Calculated properties

| crystal | case | theory | remark | formation energy for EF in the middle of the band gap [eV] | q minimizing the formation energy E_f(q) at EF = Eg/2 above the VBM [e] |
|---|---|---|---|---|---|
| silicon | interstitial Cl atom, μi = μi(pure element) for every species | rev-vdW-DF2 with HSE06 band edges | a lower state may be missing; not checked against measurements | 1.79 | 1 |